compound	case	theory	remark	oxygen-17 quadrupolar coupling C_Q [MHz]
amorphous InGaZnO4 quenched at 3 K/ps	O atom (bonded to 3 In and 1 Zn; 3.45 Å from the defect) at interstitial H (charge +1; as a hydroxyl; nearest metals Zn at 2.4 Å, Zn at 2.5 Å, In at 2.6 Å, Ga at 2.9 Å and In at 3.0 Å)	LAK on r2SCAN geometries	such values missed their lab check; a learned potential made the glass; includes a lasting rearrangement of the glass	3.02